First-principles data

Cu2Sr4O7 [Cmmm]
functional: r2SCAN meta-GGA
density: 4.56 g cm⁻³
formation energy ΔE_cp relative to the most competing phases: 123 meV per atom
cohesion energy: 4.76 eV per atom

zinc diarsenide [I4122]
functional: r2SCAN+rVV10
density: 5.65 g cm⁻³
formation energy ΔE_cp relative to the most competing phases: 66 meV per atom
cohesion energy: 2.73 eV per atom
observed: ZnAs2 (orthorhombic): density 5.08 g/cm³

Cd3Au3Y2 [R3m]
functional: r2SCAN meta-GGA
density: 10.82 g cm⁻³
formation energy ΔE_cp relative to the most competing phases: 18 meV per atom
cohesion energy: 3.33 eV per atom
electronic DOS g(E_F): 0.50 per eV per atom

Mg3Pt [P63cm]
functional: r2SCAN meta-GGA
density: 5.92 g cm⁻³
formation energy ΔE_cp relative to the most competing phases: -33 meV per atom
cohesion energy: 3.32 eV per atom
electronic DOS g(E_F): 0.46 per eV per atom